First-principles data

When a shorted capacitor of tetragonal (P4mm) BaTiO3 (001) between Cr(001) electrodes (17 cation planes thick, ending in BaO, bcc Cr strained to fit the film, started as one domain, polarity named as it started, planes counted from the interface that the polarization points away from) is calculated with r2SCAN+rVV10 (remark: not checked against measurements; the film split into two opposed domains, so its polarization and field are only means), the polar cation–anion offset (out of plane, cation plane no. 13) is -0.12 Å, the polar cation–anion offset (out of plane, cation plane no. 14) is -0.18 Å, the polar cation–anion offset (out of plane, cation plane no. 15) is -0.20 Å, the polar cation–anion offset (out of plane, cation plane no. 16) is -0.25 Å and the polar cation–anion offset (out of plane, cation plane no. 17) is -0.60 Å.
We ran r2SCAN+rVV10 on tetragonal (P4mm) KNbO3(001) sandwiched between SrO-terminated SrMoO3(001) electrodes under short-circuit conditions (17 cation planes thick, ending in NbO2, cubic perovskite SrMoO3 strained to fit the film, started as one domain, polarity named as it started, planes counted from the interface that the polarization points away from) (remark: not checked against measurements; the film split into two opposed domains, so its polarization and field are only means) and found that its polar cation–anion offset (out of plane, cation plane no. 13) is -0.08 Å, its polar cation–anion offset (out of plane, cation plane no. 14) is -0.07 Å, its polar cation–anion offset (out of plane, cation plane no. 15) is -0.13 Å, its polar cation–anion offset (out of plane, cation plane no. 16) is -0.12 Å and its polar cation–anion offset (out of plane, cation plane no. 17) is -0.19 Å.